Simulation summary

Crystal & Case & Functional & Remark & Oxygen-17 quadrupolar coupling C_Q [MHz] \\
\hline
amorphous InGaZnO4 of low density (5.24 g/cm³) & O atom (bonded to 2 Ga and 2 Zn at 1.88 to 2.17 Å), defect-free, quenched sample 3 & LAK on r²SCAN geometries & such values missed their lab check; a learned potential made the glass & 2.10 \\